G0W0 with spin-orbit coupling run on orthorhombic tin telluride (#62) finished: calculated electronic band gap = 0.52 eV; vs experiment: SnTe (Fm-3m): band gap 0.18 eV
r2SCAN run on monoclinic Hf2LaN4 (#14), without spin polarization finished: E_f = -1.59 eV per atom
r²SCAN+rVV10 run on orthorhombic Al2BeLi2Cs2As4 (#72) finished: modulus of rigidity (G) = 25 GPa, Young's modulus (Y) = 60 GPa
r²SCAN+rVV10 run on cubic Al3Li5Se6I2 (#217) finished: ρ_calc = 3.57 g/cm^3, energy relative to competing phases = 28 meV per atom, cohesive energy of the solid = 3.65 eV per atom
r2SCAN run on tetragonal Ba16O17 (#139), without spin polarization finished: cell volume per atom = 21.0 Å³/atom
r2SCAN run on orthorhombic ZnZr2Si2 (#59) finished: incompressibility = 119 GPa
PBEsol+U+V (U and V by linear response) run on triclinic Mo7Ta16CrO48 (#2), element: Mo finished: maximum atomic moment m_max within PBEsol+U+V = 3.12 μ_B
G0W0 from r²SCAN run on cubic francium astatide (#221) finished: calculated G₀W₀ quasiparticle band gap = 4.71 eV